Relaxed structures from a DFT study of a Si vacancy near the interface of HfSiO4 on Si(001)

They can include metastable forms and reference structures, such as a clean host or a free molecule. Learned potentials proposed many of the starting structures, and made any amorphous part.

A periodic cell (H4Hf19O88Si122, charge +2), relaxed in r2SCAN:
233
Lattice="10.8885 0 0 0 10.8885 0 -1.2979 0.0441 32.6726" pbc="T T T"
O 1.202 3.947 0.079
O 3.615 6.838 0.111
O 9.25 1.45 0.171
Si 0.256 5.241 0.45
Si 4.841 5.784 0.433
Si 5.624 10.255 0.437
Si 8.106 2.525 0.64
Si 7.438 8.668 0.621
Si 10.357 0.374 0.713
Si 2.281 2.895 0.749
Si 2.557 7.941 0.728
Si 9.334 4.207 1.742
Si 6.477 1.251 1.761
Si 6.464 6.892 1.801
Si 3.85 4.161 1.901
Si 3.853 9.545 1.866
Si 9.185 9.588 1.892
Si 1.041 1.452 2.075
Si 1.11 6.734 2.066
Si 5.198 2.702 3.146
Si 7.897 5.512 3.098
Si 2.468 0.013 3.224
Si 10.562 8.185 3.216
Si 7.849 0.052 3.28
Si 10.577 2.891 3.316
Si 5.139 8.168 3.292
Si 2.519 5.438 3.387
Si 6.564 4.105 4.496
Si 3.804 1.398 4.565
Si 9.217 1.449 4.6
Si 9.204 6.843 4.577
Si 1.081 9.54 4.553
Si 6.519 9.547 4.643
Si 1.077 4.155 4.724
Si 3.828 6.839 4.698
Si 10.602 0.035 5.892
Si 5.225 5.444 5.943
Si 5.148 0.061 5.953
Si 2.465 2.731 5.975
Si 7.878 2.796 5.955
Si 10.576 5.559 6.017
Si 2.409 8.206 5.969
Si 7.894 8.181 5.994
Si 1.018 1.379 7.307
Si 6.511 1.418 7.295
Si 3.82 4.114 7.298
Si 9.24 4.14 7.338
Si 6.543 6.81 7.348
Si 3.798 9.521 7.32
Si 9.281 9.595 7.323
Si 1.067 6.935 7.407
Si 2.566 0.174 8.542
Si 7.857 0.031 8.629
Si 2.43 5.467 8.639
Si -0.3 2.756 8.689
Si 5.179 2.778 8.656
Si 7.911 5.488 8.72
Si 5.168 8.179 8.694
Si -0.259 8.33 8.807
Si 9.223 1.341 9.999
Si 1.099 4.11 10.017
Si 3.764 6.814 10.012
Si 6.546 9.546 10.029
Si 3.836 1.415 10.051
Si 6.528 4.104 10.055
Si 9.275 6.884 10.072
Si -0.312 10.763 11.256
Si 5.18 0.014 11.373
Si 7.844 2.677 11.429
Si 2.467 2.766 11.382
Si -0.27 5.463 11.367
Si 5.131 5.451 11.429
Si 7.86 8.168 11.428
Si 2.454 8.075 11.483
Si 1.094 1.273 12.54
Si 9.235 4.088 12.658
Si 3.804 9.552 12.697
Si 6.473 1.334 12.837
Si 3.815 4.093 12.824
Si 1.034 6.77 12.823
Si 6.479 6.808 12.774
Si 9.242 9.519 12.763
Si -0.253 2.677 13.881
Si 2.419 10.906 14.002
Si 7.847 5.374 14.056
Si 5.138 8.205 14.143
Si 5.141 2.72 14.245
Si 2.463 5.44 14.206
Si -0.34 8.147 14.166
Si 7.843 10.841 14.182
Si 9.296 1.412 15.275
Si 1.03 3.98 15.374
Si 9.077 6.798 15.44
Si 1.135 9.531 15.386
Si 3.651 1.361 15.496
Si 6.59 4.048 15.579
Si 3.827 6.845 15.556
Si 6.51 9.475 15.661
Si -0.159 0.15 16.588
Si -0.501 5.27 16.58
Si 5.605 5.849 16.716
Si 8.352 2.933 16.8
Si 2.714 8.514 16.833
Si 4.886 10.772 16.818
Si 1.987 2.409 16.884
Si 7.306 7.523 16.894
O 9.353 4.172 17.228
O 0.875 1.233 17.312
O 3.845 9.614 17.471
H 9.954 10.293 17.607
O 0.344 6.131 17.654
O 5.341 0.794 18.101
O 8.21 1.993 18.084
H 5.217 5.492 18.102
O 2.025 8.216 18.272
O 2.333 2.95 18.358
O 7.61 7.532 18.494
Hf 0.564 7.14 19.311
O 3.133 0.626 19.604
Si 4.767 0.984 19.604
O -0.324 0.425 19.834
O 9.897 8.545 19.765
Hf 8.827 1.693 19.971
Hf 1.506 2.091 20.022
O 9.791 5.867 19.988
O 4.136 7.723 20.04
Hf 3.177 9.416 19.975
O 5.074 2.437 20.214
O -0.126 3.248 20.151
O 4.332 5.039 20.241
O 7.481 0.374 20.302
O 1.939 6.235 20.306
O 8.308 3.615 20.424
Hf 8.223 7.278 20.381
O 1.249 9.176 20.372
Si -0.249 9.818 20.518
O 5.177 10.527 20.481
Si 9.692 4.373 20.714
Si 3.513 6.366 20.716
Si 4.245 3.615 21.008
O 2.7 3.171 21.096
O 7.579 8.977 21.278
Si 6.6 10.351 21.455
O 7.031 6.212 21.655
O 1.376 0.936 21.893
O 9.315 1.643 22.102
O 3.155 9.756 22.077
O -0.65 9.894 22.077
O 9.931 4.721 22.287
O 3.618 6.592 22.292
O 9.284 7.349 22.334
O 4.901 3.874 22.498
O 5.718 9.232 22.617
Si 2.652 0.294 22.741
O 6.896 0.563 22.66
O 3.822 1.349 22.924
Si 8.007 1.658 23.128
Si 9.654 6.027 23.218
Hf 7.339 7.994 23.21
Hf -0.202 0.379 23.33
Hf 6.551 5.024 23.338
O 7.34 3.108 23.369
Hf 4.13 8.172 23.362
O 5.729 6.953 23.917
O 2.075 7.99 24.032
O 8.242 5.907 24.054
O 1.831 10.901 24.121
Hf 4.553 2.683 24.206
O 0.043 6.174 24.169
O 8.893 0.985 24.356
O 7.828 9.137 24.668
Si 1.335 6.81 24.884
O 5.665 1.317 25.025
O -0.25 10.01 24.969
O 5.613 4.378 25.169
O 2.44 5.66 25.215
O 3.955 9.211 25.189
O 2.999 3.108 25.344
Hf 1.722 9.424 25.742
Hf 8.845 10.315 25.814
Si 2.518 4.388 26.216
O 0.951 7.666 26.207
Si 5.898 1.105 26.589
Si 4.518 9.278 26.71
O 7.43 0.671 26.926
O 1.057 4.284 26.939
O -1.071 1.173 26.959
O 5.649 8.182 27.09
O 5.034 10.748 27.093
Hf 5.706 4.43 27.211
O 5.635 2.503 27.322
O 1.177 10.604 27.252
O 8.963 9.169 27.424
O 3.579 4.608 27.458
O 3.153 9.099 27.551
O 7.616 4.737 27.744
Si 0.191 0.775 27.832
O 1.124 2.015 28.397
Si 5.786 7.657 28.644
Hf 8.387 1.109 28.684
O 5.174 6.149 28.654
Hf 0.59 4.098 28.782
O 9.559 3.226 28.888
Si 8.452 8.901 28.923
Si 8.638 4.619 28.991
O 7.368 7.686 29.032
O 3.53 0.843 29.073
O -0.929 5.63 29.07
O -0.611 0.323 29.207
O 7.824 10.281 29.483
Si 2.302 1.698 29.578
O 5.243 3.812 29.567
O 4.887 8.565 29.617
Hf 3.674 5.047 29.694
O 1.613 5.723 29.65
Hf 3.326 9.774 29.654
O 7.175 2.084 29.821
O -1.105 8.526 29.844
O 2.397 3.311 29.9
O 1.587 8.772 29.935
O 7.72 4.571 30.34
Si 6.548 3.418 30.442
Hf 0.168 7.027 30.378
O 1.566 0.673 30.614
Hf 0.18 10.111 30.744
O 3.979 5.394 31.599
O 3.828 10.265 31.576
O -0.951 6.121 31.735
H 6.58 8.299 31.935
O 6.12 3.224 31.987
O 0.407 8.436 32.08
O -1.016 10.806 32.099
H 1.678 2.208 32.345

A periodic cell (H4Hf19O88Si122, charge +2), relaxed in r2SCAN:
233
Lattice="10.8885 0 0 0 10.8885 0 -1.2979 0.0441 32.6726" pbc="T T T"
O 1.214 3.936 0.076
O 3.613 6.822 0.102
O 9.25 1.429 0.159
Si 0.261 5.226 0.442
Si 4.841 5.771 0.424
Si 5.63 10.242 0.43
Si 8.11 2.507 0.627
Si 7.443 8.652 0.616
Si 10.354 0.344 0.689
Si 2.296 2.889 0.746
Si 2.555 7.927 0.714
Si 9.34 4.184 1.728
Si 6.489 1.239 1.764
Si 6.463 6.876 1.788
Si 3.846 9.532 1.844
Si 3.855 4.163 1.911
Si 9.183 9.57 1.893
Si 1.054 1.413 2.034
Si 1.112 6.72 2.062
Si 5.203 2.691 3.141
Si 7.898 5.49 3.082
Si 10.561 8.166 3.211
Si 2.475 10.885 3.216
Si 7.852 0.03 3.292
Si 10.592 2.841 3.28
Si 5.125 8.158 3.269
Si 2.512 5.431 3.399
Si 6.572 4.09 4.487
Si 1.085 9.524 4.545
Si 3.817 1.385 4.554
Si 9.238 1.434 4.602
Si 9.197 6.814 4.559
Si 6.49 9.523 4.628
Si 1.078 4.087 4.692
Si 3.838 6.847 4.705
Si 7.886 2.772 5.947
Si 5.227 5.432 5.935
Si 10.63 10.894 5.918
Si 5.131 0.05 5.973
Si 2.482 2.69 5.989
Si 10.58 5.483 5.957
Si 2.4 8.218 5.995
Si 7.866 8.166 5.957
Si 1.067 1.363 7.307
Si 6.537 1.39 7.292
Si 3.83 4.106 7.29
Si 9.247 4.108 7.32
Si 1.061 6.824 7.312
Si 6.534 6.803 7.33
Si 9.247 9.55 7.27
Si 3.794 9.557 7.331
Si 7.89 0.012 8.632
Si 5.176 2.739 8.633
Si 2.45 5.465 8.632
Si -0.278 8.21 8.633
Si -0.266 2.719 8.706
Si 7.896 5.457 8.724
Si 5.142 8.191 8.709
Si 9.207 1.368 10.02
Si 1.111 4.118 10.009
Si 3.779 6.804 10.035
Si 9.268 6.852 10.044
Si 6.561 9.541 10.022
Si 3.89 1.443 10.07
Si 6.51 4.089 10.068
Si 1.04 9.501 10.058
Si -0.293 0.031 11.352
Si 7.846 2.699 11.411
Si 2.471 2.765 11.367
Si -0.248 5.487 11.357
Si 5.147 5.466 11.403
Si 2.455 8.19 11.401
Si 7.897 8.181 11.413
Si 5.173 10.88 11.365
Si 1.105 1.378 12.639
Si 9.242 4.122 12.65
Si 3.827 9.557 12.736
Si 6.468 1.373 12.827
Si 3.839 4.12 12.815
Si 1.056 6.821 12.796
Si 6.495 6.833 12.764
Si 9.242 9.546 12.778
Si -0.236 2.764 13.921
Si 2.437 0.045 14.014
Si 7.852 5.4 14.038
Si 5.17 8.24 14.146
Si 5.14 2.747 14.239
Si 2.47 5.486 14.179
Si -0.321 8.174 14.153
Si 7.837 10.856 14.173
Si 9.287 1.453 15.255
Si 1.051 4.055 15.395
Si 9.079 6.827 15.421
Si 1.141 9.556 15.39
Si 3.663 1.388 15.506
Si 3.848 6.876 15.549
Si 6.6 4.08 15.571
Si 6.522 9.499 15.676
Si -0.167 0.184 16.567
Si -0.498 5.315 16.58
Si 5.615 5.876 16.712
Si 8.358 2.961 16.792
Si 2.723 8.535 16.829
Si 4.897 10.796 16.82
Si 1.991 2.446 16.878
Si 7.319 7.547 16.89
O 9.358 4.205 17.216
O 0.862 1.279 17.276
O 3.85 9.64 17.475
H 9.94 10.344 17.594
O 0.317 6.199 17.656
O 5.351 0.817 18.105
O 8.216 2.029 18.083
H 5.234 5.507 18.097
O 2.043 8.235 18.275
O 2.333 2.967 18.36
O 7.629 7.543 18.489
Hf 0.571 7.174 19.321
O 3.139 0.647 19.607
Si 4.773 1.004 19.606
O -0.314 0.452 19.829
O 9.899 8.573 19.766
Hf 8.832 1.718 19.966
Hf 1.512 2.114 20.026
O 9.803 5.89 19.997
O 4.148 7.742 20.044
Hf 3.184 9.432 19.959
O 5.08 2.456 20.216
O -0.121 3.269 20.152
O 4.341 5.056 20.237
O 7.492 0.393 20.299
O 1.949 6.255 20.302
O 8.314 3.638 20.426
Hf 8.231 7.295 20.377
O 1.254 9.2 20.363
Si -0.244 9.846 20.514
O 5.184 10.545 20.478
Si 9.699 4.394 20.718
Si 3.521 6.383 20.713
Si 4.252 3.635 21.007
O 2.706 3.194 21.099
O 7.585 8.994 21.274
Si 6.609 10.368 21.449
O 7.039 6.229 21.654
O 1.383 0.956 21.892
O 9.322 1.664 22.101
O 3.159 9.769 22.069
O -0.643 9.917 22.073
O 9.935 4.736 22.292
O 3.626 6.602 22.29
O 9.29 7.367 22.337
O 4.908 3.891 22.497
O 5.723 9.248 22.612
Si 2.66 0.307 22.734
O 6.903 0.578 22.656
O 3.832 1.361 22.916
Si 8.013 1.674 23.125
Si 9.657 6.044 23.22
Hf 7.342 8.009 23.204
Hf -0.193 0.399 23.327
Hf 6.555 5.042 23.334
O 7.338 3.118 23.371
Hf 4.135 8.187 23.352
O 5.733 6.967 23.912
O 2.081 7.997 24.028
O 8.245 5.922 24.055
O 1.841 10.913 24.115
Hf 4.569 2.689 24.199
O 0.046 6.187 24.172
O 8.9 0.999 24.352
O 7.829 9.151 24.663
Si 1.341 6.818 24.883
O 5.669 1.313 25.021
O -0.241 10.022 24.961
O 5.62 4.388 25.167
O 2.442 5.666 25.215
O 3.961 9.22 25.184
O 3.011 3.114 25.334
Hf 1.73 9.433 25.731
Hf 8.853 10.325 25.804
Si 2.523 4.389 26.209
O 0.959 7.676 26.205
Si 5.902 1.105 26.585
Si 4.527 9.278 26.705
O 7.437 0.678 26.921
O 1.063 4.276 26.932
O -1.062 1.176 26.955
O 5.655 8.179 27.082
O 5.045 10.746 27.096
Hf 5.71 4.43 27.205
O 1.192 10.611 27.243
O 5.634 2.503 27.315
O 8.97 9.172 27.41
O 3.582 4.607 27.454
O 3.164 9.097 27.549
O 7.622 4.729 27.74
Si 0.2 0.774 27.825
O 1.127 2.012 28.399
O 5.183 6.144 28.647
Si 5.796 7.652 28.634
Hf 8.395 1.103 28.679
Hf 0.595 4.092 28.775
O 9.563 3.217 28.888
Si 8.461 8.895 28.908
Si 8.641 4.609 28.988
O 7.378 7.679 29.017
O 3.528 0.838 29.076
O -0.926 5.621 29.065
O -0.602 0.312 29.195
O 7.832 10.272 29.473
Si 2.302 1.695 29.584
O 5.245 3.806 29.561
O 1.617 5.719 29.642
O 4.9 8.559 29.613
Hf 3.339 9.765 29.644
Hf 3.677 5.041 29.685
O 7.177 2.074 29.812
O -1.094 8.515 29.824
O 2.4 3.308 29.899
O 1.6 8.768 29.93
O 7.722 4.56 30.337
Si 6.549 3.407 30.433
Hf 0.169 7.016 30.37
O 1.561 0.677 30.624
Hf 0.188 10.1 30.73
O 3.982 5.381 31.592
O 3.843 10.264 31.568
O -0.95 6.105 31.728
H 6.588 8.286 31.929
O 6.118 3.206 31.978
O 0.404 8.418 32.066
O -1.048 10.761 32.065
H 1.727 2.233 32.343

A periodic cell (H4Hf19O88Si122, charge +2), relaxed in HSE06:
233
Lattice="10.8885 0 0 0 10.8885 0 -1.2979 0.0441 32.6726" pbc="T T T"
O 1.199 3.929 0.115
O 3.611 6.819 0.135
O 9.252 1.42 0.187
Si 4.835 5.766 0.441
Si 0.254 5.223 0.466
Si 5.622 10.24 0.453
Si 8.111 2.499 0.639
Si 7.429 8.653 0.647
Si 10.35 0.334 0.714
Si 2.548 7.922 0.731
Si 2.285 2.885 0.772
Si 9.334 4.179 1.743
Si 6.487 1.234 1.776
Si 6.455 6.87 1.806
Si 3.848 4.159 1.927
Si 3.84 9.526 1.862
Si 9.172 9.569 1.918
Si 1.047 1.407 2.057
Si 1.105 6.717 2.079
Si 7.893 5.486 3.092
Si 5.2 2.687 3.151
Si 10.551 8.16 3.226
Si 2.471 10.879 3.231
Si 7.843 0.028 3.31
Si 10.584 2.838 3.294
Si 5.118 8.152 3.281
Si 2.507 5.426 3.415
Si 6.568 4.086 4.494
Si 3.813 1.382 4.561
Si 9.233 1.432 4.613
Si 9.189 6.808 4.569
Si 1.078 9.518 4.552
Si 6.478 9.519 4.639
Si 1.073 4.08 4.704
Si 3.831 6.843 4.715
Si 5.223 5.43 5.937
Si 10.624 10.888 5.919
Si 5.122 0.049 5.981
Si 2.479 2.683 5.997
Si 7.882 2.771 5.953
Si 10.573 5.478 5.96
Si 2.389 8.211 5.997
Si 7.857 8.162 5.961
Si 1.064 1.349 7.313
Si 6.535 1.386 7.293
Si 3.822 4.107 7.289
Si 9.245 4.103 7.324
Si 1.053 6.818 7.312
Si 6.526 6.801 7.333
Si 9.238 9.548 7.268
Si 3.779 9.552 7.332
Si 7.889 0.012 8.63
Si 5.189 2.758 8.62
Si 2.447 5.465 8.629
Si -0.289 8.203 8.623
Si -0.266 2.715 8.705
Si 7.897 5.459 8.72
Si 5.135 8.192 8.709
Si 9.204 1.37 10.015
Si 1.108 4.12 10.001
Si 3.776 6.803 10.03
Si 9.265 6.853 10.039
Si 6.562 9.538 10.013
Si 3.947 1.505 10.122
Si 6.515 4.096 10.069
Si 1.021 9.486 10.057
Si -0.295 0.038 11.344
Si -0.249 5.487 11.347
Si 7.848 2.702 11.405
Si 2.46 2.782 11.376
Si 5.147 5.472 11.395
Si 2.457 8.188 11.394
Si 7.895 8.181 11.404
Si 5.186 10.871 11.366
Si 1.106 1.376 12.635
Si 9.245 4.123 12.641
Si 3.828 9.557 12.727
Si 6.474 1.375 12.821
Si 3.846 4.127 12.81
Si 1.057 6.817 12.783
Si 6.498 6.833 12.753
Si 9.244 9.546 12.763
Si -0.236 2.767 13.908
Si 2.445 0.047 14.002
Si 7.854 5.401 14.024
Si -0.321 8.171 14.132
Si 5.176 8.241 14.129
Si 5.148 2.75 14.227
Si 2.471 5.49 14.167
Si 7.839 10.854 14.16
Si 9.286 1.453 15.239
Si 1.055 4.055 15.383
Si 9.082 6.827 15.403
Si 1.147 9.549 15.362
Si 3.671 1.393 15.492
Si 3.855 6.879 15.527
Si 6.609 4.08 15.556
Si 6.525 9.495 15.661
Si -0.161 0.178 16.528
Si -0.496 5.317 16.559
Si 5.624 5.881 16.686
Si 8.362 2.961 16.778
Si 2.73 8.538 16.809
Si 4.9 10.796 16.805
Si 1.99 2.441 16.854
Si 7.328 7.547 16.875
O 0.874 1.266 17.223
O 9.363 4.204 17.181
O 3.85 9.645 17.444
O 0.31 6.195 17.643
H 9.961 10.34 17.566
O 5.352 0.806 18.096
O 8.228 2.042 18.076
H 5.234 5.509 18.066
O 2.052 8.231 18.248
O 2.316 2.949 18.341
O 7.645 7.541 18.471
Hf 0.587 7.175 19.298
O 3.154 0.652 19.605
Si 4.785 1.007 19.598
O -0.317 0.451 19.817
O 9.916 8.569 19.757
Hf 8.835 1.723 19.961
Hf 1.529 2.125 20.029
O 9.818 5.892 19.994
O 4.153 7.749 20.024
Hf 3.199 9.441 19.965
O 5.088 2.462 20.201
O -0.109 3.269 20.157
O 4.359 5.067 20.237
O 7.49 0.405 20.299
O 1.966 6.262 20.281
O 1.265 9.209 20.336
O 8.333 3.644 20.422
Hf 8.245 7.299 20.364
Si -0.231 9.847 20.498
O 5.191 10.552 20.477
Si 9.715 4.399 20.715
Si 3.532 6.394 20.699
Si 4.27 3.643 20.998
O 2.727 3.205 21.088
O 7.589 8.996 21.262
Si 6.618 10.371 21.445
O 7.061 6.237 21.653
O 1.391 0.962 21.887
O 9.324 1.658 22.098
O 3.165 9.779 22.067
O -0.621 9.917 22.055
O 9.947 4.744 22.286
O 3.631 6.63 22.272
O 9.298 7.371 22.326
O 4.924 3.891 22.489
O 5.733 9.249 22.607
Si 2.661 0.314 22.732
O 6.916 0.571 22.657
O 3.824 1.37 22.927
Si 8.02 1.67 23.123
Si 9.668 6.052 23.209
Hf 7.353 8.01 23.192
Hf -0.192 0.396 23.318
Hf 6.575 5.04 23.329
O 7.351 3.115 23.366
Hf 4.148 8.192 23.36
O 5.744 6.966 23.896
O 8.26 5.928 24.046
O 2.097 7.994 24.038
O 1.835 10.913 24.104
Hf 4.567 2.702 24.2
O 0.058 6.195 24.156
O 8.91 0.997 24.348
O 7.851 9.138 24.659
Si 1.342 6.822 24.885
O 5.663 1.33 25.026
O -0.242 10.031 24.955
O 5.631 4.391 25.16
O 2.434 5.67 25.232
O 3.955 9.223 25.197
O 3.014 3.129 25.335
Hf 1.723 9.439 25.726
Hf 8.852 10.32 25.804
Si 2.524 4.392 26.219
O 0.949 7.685 26.195
Si 5.901 1.113 26.584
Si 4.513 9.294 26.719
O 7.43 0.669 26.92
O 1.071 4.267 26.946
O 9.815 1.171 26.97
O 5.635 8.192 27.097
O 5.033 10.762 27.093
Hf 5.714 4.437 27.204
O 1.181 10.623 27.23
O 5.649 2.512 27.315
O 8.966 9.179 27.419
O 3.588 4.608 27.459
O 3.153 9.118 27.562
O 7.621 4.733 27.748
Si 0.192 0.771 27.834
O 1.114 2.006 28.416
Si 5.781 7.655 28.643
Hf 8.389 1.097 28.68
O 5.176 6.145 28.65
Hf 0.588 4.088 28.783
O 9.557 3.214 28.887
Si 8.455 8.896 28.913
Si 8.637 4.601 28.994
O 7.363 7.69 29.019
O 3.511 0.832 29.104
O -0.93 5.609 29.081
O -0.607 0.305 29.202
O 7.833 10.271 29.482
Si 2.284 1.689 29.602
O 5.247 3.811 29.578
O 4.883 8.55 29.625
Hf 3.674 5.033 29.698
O 1.606 5.711 29.655
Hf 3.331 9.764 29.671
O 7.176 2.074 29.812
O -1.104 8.506 29.834
O 2.39 3.303 29.902
O 1.586 8.777 29.945
O 7.722 4.552 30.342
Si 6.551 3.401 30.441
Hf 0.156 7.007 30.386
O 1.543 0.677 30.642
Hf 0.172 10.095 30.745
O 3.963 5.376 31.608
O 3.836 10.259 31.594
O -0.947 6.095 31.75
O 6.13 3.194 31.986
H 6.578 8.291 31.962
O 0.406 8.407 32.076
O -1.049 10.745 32.098
H 1.703 2.232 32.359

A periodic cell (H4Hf19O88Si122, charge +1, net moment 1 μB), relaxed in HSE06:
233
Lattice="10.8885 0 0 0 10.8885 0 -1.2979 0.0441 32.6726" pbc="T T T"
O 1.205 3.935 0.12
O 3.605 6.821 0.128
O 9.255 1.424 0.187
Si 0.255 5.225 0.48
Si 4.831 5.772 0.452
Si 5.623 10.246 0.465
Si 8.114 2.499 0.649
Si 10.351 0.337 0.722
Si 2.548 7.925 0.74
Si 7.429 8.659 0.662
Si 2.29 2.894 0.787
Si 6.49 1.24 1.789
Si 9.335 4.18 1.755
Si 6.451 6.876 1.819
Si 3.849 4.169 1.944
Si 3.838 9.531 1.869
Si 9.175 9.575 1.931
Si 1.05 1.409 2.064
Si 1.106 6.722 2.09
Si 7.893 5.491 3.103
Si 5.202 2.694 3.165
Si 10.554 8.167 3.241
Si 2.473 10.884 3.246
Si 7.846 0.033 3.326
Si 10.589 2.839 3.305
Si 5.115 8.16 3.295
Si 2.508 5.438 3.434
Si 6.571 4.093 4.509
Si 3.816 1.388 4.577
Si 9.241 1.434 4.631
Si 9.189 6.813 4.581
Si 1.081 9.524 4.572
Si 1.078 4.08 4.718
Si 3.827 6.86 4.738
Si 6.474 9.529 4.655
Si 5.222 5.44 5.949
Si 10.631 10.892 5.946
Si 5.123 0.058 6.003
Si 2.484 2.688 6.017
Si 7.887 2.775 5.964
Si 10.577 5.481 5.97
Si 2.393 8.231 6.031
Si 7.855 8.169 5.972
Si 1.087 1.342 7.348
Si 6.534 1.405 7.308
Si 3.836 4.109 7.305
Si 9.25 4.107 7.336
Si 1.046 6.825 7.327
Si 6.523 6.811 7.348
Si 9.239 9.544 7.283
Si 3.761 9.597 7.382
Si 7.886 0.017 8.636
Si 2.446 5.467 8.634
Si -0.309 8.189 8.649
Si -0.262 2.717 8.724
Si 5.194 2.767 8.654
Si 7.893 5.46 8.737
Si 5.131 8.204 8.729
Si 3.844 1.403 9.942
Si 9.208 1.364 10.028
Si 1.118 4.117 10.018
Si 3.767 6.809 10.042
Si 9.254 6.847 10.047
Si 1.053 9.52 9.966
Si 6.554 9.553 10.032
Si 6.516 4.098 10.07
Si 5.16 0.034 11.331
Si 2.5 2.747 11.331
Si -0.284 10.897 11.326
Si 7.847 2.701 11.411
Si -0.248 5.487 11.354
Si 5.144 5.47 11.398
Si 2.424 8.2 11.376
Si 7.892 8.187 11.411
Si 1.113 1.374 12.601
Si 9.25 4.118 12.642
Si 3.828 9.566 12.686
Si 6.468 1.358 12.809
Si 3.834 4.106 12.791
Si 1.068 6.82 12.781
Si 6.495 6.833 12.751
Si 9.249 9.555 12.761
Si -0.226 2.756 13.895
Si 2.447 0.044 13.979
Si 7.856 5.401 14.021
Si -0.318 8.171 14.13
Si 5.167 8.252 14.11
Si 5.152 2.746 14.215
Si 2.473 5.479 14.156
Si 7.84 10.858 14.159
Si 9.3 1.449 15.241
Si 1.057 4.046 15.377
Si 9.088 6.827 15.401
Si 1.154 9.557 15.357
Si 3.669 1.386 15.48
Si 6.608 4.075 15.547
Si 3.857 6.878 15.509
Si 6.521 9.495 15.652
Si -0.144 0.184 16.536
Si -0.494 5.309 16.549
Si 5.626 5.882 16.672
Si 1.998 2.44 16.848
Si 8.364 2.962 16.766
Si 2.735 8.533 16.796
Si 4.896 10.794 16.8
Si 7.327 7.547 16.864
O 9.366 4.201 17.187
O 0.886 1.265 17.264
O 3.848 9.644 17.472
O 0.312 6.182 17.645
H 9.978 10.335 17.568
O 5.35 0.81 18.092
O 8.224 2.049 18.075
H 5.233 5.52 18.055
O 2.064 8.219 18.247
O 2.334 2.958 18.337
O 7.639 7.54 18.469
Hf 0.587 7.169 19.285
O 3.153 0.651 19.605
Si 4.784 1.005 19.592
O -0.321 0.452 19.814
O 9.916 8.564 19.753
Hf 8.833 1.727 19.946
Hf 3.196 9.43 19.906
Hf 1.525 2.118 19.995
O 9.814 5.891 19.993
O 4.152 7.743 20.04
O -0.114 3.266 20.147
O 5.087 2.457 20.205
O 4.348 5.062 20.24
O 7.494 0.404 20.295
O 1.958 6.262 20.287
Hf 8.242 7.298 20.349
O 1.268 9.217 20.317
O 8.33 3.644 20.429
Si -0.23 9.846 20.487
O 5.195 10.548 20.465
Si 9.715 4.397 20.71
Si 3.524 6.388 20.705
Si 4.258 3.635 20.995
O 2.717 3.192 21.079
O 7.588 8.994 21.256
Si 6.617 10.37 21.434
O 7.056 6.237 21.65
O 1.386 0.959 21.877
O 3.165 9.772 22.047
O -0.619 9.911 22.047
O 9.325 1.657 22.096
O 9.955 4.743 22.282
O 3.624 6.617 22.28
O 9.292 7.369 22.329
O 4.913 3.885 22.488
O 6.914 0.569 22.65
O 5.734 9.25 22.601
Si 2.658 0.304 22.711
O 3.818 1.363 22.927
Si 8.018 1.669 23.116
Si 9.662 6.048 23.206
Hf 7.347 8.009 23.182
Hf -0.192 0.395 23.303
Hf 6.566 5.042 23.319
Hf 4.137 8.198 23.339
O 7.342 3.111 23.361
O 5.739 6.967 23.886
O 8.254 5.914 24.041
O 2.09 7.991 24.032
O 1.834 10.9 24.087
Hf 4.564 2.695 24.195
O 0.047 6.195 24.162
O 8.905 0.995 24.343
O 7.852 9.131 24.657
Si 1.337 6.822 24.882
O -0.243 10.032 24.949
O 5.662 1.326 25.025
O 5.628 4.388 25.161
O 2.426 5.667 25.231
O 3.953 9.215 25.191
O 3.013 3.128 25.334
Hf 1.723 9.441 25.716
Hf 8.851 10.32 25.796
Si 2.523 4.391 26.219
O 0.947 7.688 26.191
Si 5.901 1.108 26.583
Si 4.508 9.287 26.715
O 7.431 0.67 26.919
O 9.816 1.172 26.97
O 1.073 4.264 26.951
O 5.63 8.184 27.092
O 5.036 10.754 27.088
Hf 5.711 4.431 27.203
O 1.188 10.638 27.21
O 5.641 2.506 27.313
O 8.971 9.181 27.416
O 3.589 4.61 27.456
O 3.15 9.117 27.559
O 7.621 4.725 27.748
Si 0.195 0.771 27.831
O 1.113 2.006 28.422
Si 5.784 7.652 28.639
Hf 8.394 1.092 28.68
O 5.179 6.141 28.653
Hf 0.589 4.088 28.789
O 9.559 3.21 28.889
Si 8.462 8.893 28.91
Si 8.637 4.596 28.995
O 7.368 7.688 29.008
O 3.507 0.831 29.106
O -0.931 5.604 29.084
O -0.601 0.294 29.196
O 7.837 10.267 29.479
Si 2.282 1.689 29.609
O 5.246 3.807 29.581
O 4.889 8.549 29.62
Hf 3.677 5.033 29.71
O 1.606 5.711 29.66
Hf 3.338 9.764 29.683
O 7.175 2.072 29.803
O -1.101 8.502 29.834
O 2.391 3.304 29.905
O 1.594 8.783 29.951
O 7.721 4.547 30.34
Si 6.552 3.395 30.444
Hf 0.158 7.006 30.403
O 1.539 0.683 30.651
Hf 0.173 10.097 30.755
O 3.961 5.38 31.613
O 3.843 10.261 31.597
O -0.948 6.092 31.756
O 6.134 3.188 31.987
H 6.574 8.297 31.975
O 0.405 8.408 32.079
O -1.055 10.749 32.095
H 1.712 2.248 32.372
